Simulation summary

Ni2ZrSb (P6_3/mmc); r²SCAN; magnetic moment per atom: 0.00 Bohr magnetons per atom
Hf2TiNb4C5 (P-1); r²SCAN; crystal density: 8.77 g/cm3; ΔE vs. competing phases: 55 meV/atom; energy of cohesion: 7.54 eV per atom; electronic density of states at the Fermi level N(EF): 0.48 per eV per atom